Calculated properties

silicon (100) surface in the 2×1 reconstruction with one hydrogen atom at each end of every dimer, etch step H2O2(g) → H2O (near the surface, with no covalent bond to it) + O (on a further Si and its neighbour Si), with the surface's Si-Si parted (the first reaction of H2O2 near the Si-Si dimer bond of (*Si)2(*SiH)SiH; biaxially strained by +2%), simulation cell of 1.23 nm² / transition-state theory on RPBE//r2SCAN+rVV10 (remark: r2SCAN+rVV10 missed its lab check on barriers; another bond may react more easily) / log10(r/s⁻¹) for barrier crossing per vacant site from the gas at 1 Torr and 25 °C: -14.7 / log10(r/s⁻¹) for barrier crossing per vacant site from the gas at 1 Torr and 250 °C: -7.4 / log10(r/s⁻¹) for barrier crossing per vacant site from the gas at 1 Torr and 600 °C: -3.3